TPSS predicts that NiCu5Sn2 (space group Pmm2) (on the lattice of AgCu5Sn2) has a density of states N(E) averaged over approximately E_F ± 0.2 eV of 0.387 states/eV per atom. rVV10 gives ZnMnSi (space group P4/nmm) (remark: not the ground state) a total magnetic moment per atom of 0.5 μ_B/atom.